Simulation summary

bare NiSi(010), in the setting Pnma, whose b is the shortest axis, surface Ni atom (bonded to 4 Si, and to In of the adsorbate; level with the adsorbate-free surface's top heavy atom) beside reacted InCl3 (split into In (on Ni) and 3 × Cl (on Si)), coverage 0.89 per nm² by PBEsol ΔSCF on r2SCAN+rVV10 geometries (remark: its lab check passed, but had no case like this; the thin slab distorts; the surface is metastable, as it has a lower form; its calibration, in a metal, may not carry over; other products may be lower) → core-level Ni 2p3/2 binding energy (from the Fermi level, calibrated to one measured line) 853.14 eV
bare (110) face of NiAl, surface Ni atom (bonded to 6 Al and 4 Ni, and to Ga of the adsorbate; 0.2 Å below the adsorbate-free surface's top heavy atom) beside intact adsorbed GaCl3, areal coverage of 1.08 per square nanometer by PBEsol ΔSCF on r2SCAN+rVV10 geometries (remark: its lab check passed, but had no case like this; at best metastable, as a reacted form is lower) → core-level Ni 2p3/2 binding energy (from the Fermi level, calibrated to one measured line) 853.12 eV, core-level Ni 2p3/2 binding-energy shift (relative to the substrate's own line) 0.25 eV